Hf2ZrTiO8 in Pmm2, +2% biaxial strain in the (001) plane by PBE => lattice constant a 4.050 Å, lattice constant b 6.495 Å, lattice constant c 9.223 Å, density 4.271 g/cm³, mean distance to the nearest neighbour 1.949 Å, shortest distance from Zr to its first shell of neighbours 1.969 Å
gamma′-Cu3Al by r²SCAN => lattice constant a 4.191 Å, lattice constant b 5.133 Å, lattice constant c 4.484 Å, density 7.492 g/cm³, mean distance to the nearest neighbour 2.561 Å, shortest distance from Al to its first shell of neighbours 2.566 Å